Calculated properties

At the PBE0-D3(BJ) level, gaseous SiH3(NsBu2) shows a d_min(Si-H), central atom to ligand of 1.486 Å, a longest Si–H coordination distance at the Si center of 1.496 Å, a Si-N bond length (central atom to ligand) of 1.716 Å, an IAO atomic charge at the Si centre of 0.76 e and a Bader charge of the central Si atom of 2.83 e.
According to ωB97X-D3(BJ), gaseous SiH3F⁺ (doublet, in loosely held pieces, cation of: fluorosilane) has a shortest silicon–hydrogen distance of 1.489 Å and a distance between Si and F of 1.554 Å.
At the ωB97X-D3(BJ) level, gaseous SiH2(OH2)⁻ (doublet, in loosely held pieces, anion of: aquadihydridosilicon) shows a shortest silicon–hydrogen distance of 1.536 Å and a distance between Si and O of 3.464 Å.